DFT results

| Crystal | Space group | Case | Theory | Enthalpy of formation [eV per atom] | observed |
|---|---|---|---|---|---|
| Cu1 Dy1 O8 W2 | P1̄, no. 2 | - | r2SCAN | -2.47 | - |
| Au1 Bi3 Se2 | P3̄m1, no. 164 | - | r2SCAN | -0.20 | - |
| Ag2 Cd1 S3 Se1 Sn1 | Pc, no. 7 | - | HSE06 | -0.46 | - |
| stibiopalladinite (Pd₅Sb₂) | - | NSP calculation | r2SCAN | -0.33 | - |
| sulvanite-type Cu3NbTe4 | P-43m | - | HSE06 | -0.43 | - |
| K1 Lu1 Mn1 O6 W1 | P2₁, no. 4 | - | r2SCAN+U | -2.66 | - |
| Ga1 P1 S1 Zn1 | Pmn2₁, no. 31 | - | r2SCAN | -0.73 | - |
| orthorhombic CaHfO3 | Pnma | - | PBEsol | -3.43 | formation enthalpy = -425.1 kcal/mol (298 K) |
| TaFeGe | Pnma | - | r2SCAN | -0.28 | - |
| Mg2Zn7 | R-3m | - | r2SCAN | -0.08 | - |
| Y8GaAl7O24 | P-1 | - | r2SCAN0 | -3.63 | - |
| Rh2As | Fm-3m | - | r2SCAN | -0.53 | - |